| Formula | Symmetry | Functional | Result |
|---|---|---|---|
| Bi2OS2 | P4/nmm, tetragonal | r2SCAN+rVV10 | electron density of states mass 1.5 m_e; effective density of conduction states at 300 K 4.5e+19 per cm³; distance to the next conduction band 0.00 eV; hole mass 0.21 m_e; hole density of states mass 1.2 m_e; effective density of valence states at 300 K 3.2e+19 per cm³ |
| KHF | C2/m, monoclinic | r2SCAN+rVV10 | electron density of states mass 1.4 m_e; effective density of conduction states at 300 K 4e+19 per cm³; distance to the next conduction band 2.67 eV; hole mass 7.3 m_e; hole density of states mass 13 m_e; effective density of valence states at 300 K 1.2e+21 per cm³ |
| TlMnPuSe3 | Cmcm | r2SCAN+rVV10 | electron density of states mass 9.9 m_e; effective density of conduction states at 300 K 7.8e+20 per cm³; distance to the next conduction band of its spin 0.00 eV; hole mass 7.6 m_e; hole density of states mass 8.6 m_e; effective density of valence states at 300 K 6.3e+20 per cm³ |
| Tl2LaPuS4 | P2/m, monoclinic | r2SCAN+rVV10 | electron density of states mass 6.4 m_e; effective density of conduction states at 300 K 4.1e+20 per cm³; distance to the next conduction band of its spin 0.08 eV; hole mass 18 m_e; hole density of states mass 7.5 m_e; effective density of valence states at 300 K 5.2e+20 per cm³ |
| stannite CuZn2InS4 | - | r2SCAN meta-GGA | electron density of states mass 0.17 m_e; effective density of conduction states at 300 K 1.8e+18 per cm³; distance to the next conduction band 1.50 eV; hole mass 1.1 m_e; hole density of states mass 2.3 m_e; effective density of valence states at 300 K 8.7e+19 per cm³ |
| Rb2Tm2ZrS6 | C2/m, monoclinic | r2SCAN+rVV10 | electron density of states mass 1.3 m_e; effective density of conduction states at 300 K 3.7e+19 per cm³; distance to the next conduction band 0.33 eV; hole mass 0.81 m_e; hole density of states mass 1.9 m_e; effective density of valence states at 300 K 6.7e+19 per cm³ |
| Na2AgScCl6 | R3, rhombohedral | r2SCAN+rVV10 | electron density of states mass 4.5 m_e; effective density of conduction states at 300 K 2.4e+20 per cm³; distance to the next conduction band 0.13 eV; hole mass 5.3 m_e; hole density of states mass 11 m_e; effective density of valence states at 300 K 9.4e+20 per cm³ |
| Cs2Ga2As2O7 | Imm2, orthorhombic | r2SCAN meta-GGA | electron density of states mass 1.8 m_e; effective density of conduction states at 300 K 5.8e+19 per cm³; distance to the next conduction band 0.76 eV; hole mass 3.7 m_e; hole density of states mass 10 m_e; effective density of valence states at 300 K 8.3e+20 per cm³ |
| YSiBO5 | P31, trigonal | r2SCAN meta-GGA | electron density of states mass 2.5 m_e; effective density of conduction states at 300 K 1e+20 per cm³; distance to the next conduction band 0.00 eV; hole mass 2.7 m_e; hole density of states mass 8.3 m_e; effective density of valence states at 300 K 6e+20 per cm³ |
| CsNaSb | I4/mmm, tetragonal | r2SCAN+rVV10 | electron density of states mass 0.44 m_e; effective density of conduction states at 300 K 7.2e+18 per cm³; distance to the next conduction band 0.68 eV; hole mass 0.79 m_e; hole density of states mass 1.6 m_e; effective density of valence states at 300 K 5.1e+19 per cm³ |
| Rb2OsOCl5 | I4mm, tetragonal | r2SCAN+rVV10 | electron density of states mass 4.2 m_e; effective density of conduction states at 300 K 2.2e+20 per cm³; distance to the next conduction band of its spin 0.31 eV; hole density of states mass 16 m_e; effective density of valence states at 300 K 1.6e+21 per cm³; distance to the next valence band of its spin 0.09 eV |
| C16H12N3O4Re | P-1, triclinic | r2SCAN+rVV10 | electron density of states mass 6.8 m_e; effective density of conduction states at 300 K 4.4e+20 per cm³; distance to the next conduction band 0.11 eV; hole mass 15 m_e; hole density of states mass 8.9 m_e; effective density of valence states at 300 K 6.7e+20 per cm³ |